Calculated properties

Crystal & Symmetry & Method & Result \\
\hline
TiCoPtGa intermetallic & I$\bar{4}$m2 & DFT-PBEsol & c$_{13}$ 166.8 GPa; c$_{33}$ 322.1 GPa; c$_{44}$ 83.29 GPa; ν$_{VRH}$ 0.343 \\
Al1 Ga1 Se4 Sr1 & P4/nbm, No. 125 & DFT-HSE06 & c$_{13}$ 15.23 GPa; c$_{33}$ 93.21 GPa; c$_{44}$ 18.85 GPa; ν$_{VRH}$ 0.242; longitudinal sound velocity v$_{l}$ (polycrystalline) 3.616 km/s; transverse elastic wave velocity in the polycrystal 2.109 km/s \\
ZnTiN$_{2}$ (zinc titanium nitride) & I$\bar{4}$2d & DFT-PBEsol & c$_{13}$ 149.2 GPa; c$_{33}$ 228.4 GPa; c$_{44}$ 80.41 GPa; ν$_{VRH}$ 0.347; longitudinal sound velocity v$_{l}$ (polycrystalline) 7.070 km/s; transverse elastic wave velocity in the polycrystal 3.419 km/s \\
Na$_{5}$AuO$_{2}$Te & P4/mmm & DFT-PBEsol & c$_{13}$ 22.83 GPa; c$_{33}$ 74.18 GPa; c$_{44}$ 8.69 GPa; longitudinal sound velocity v$_{l}$ (polycrystalline) 3.617 km/s \\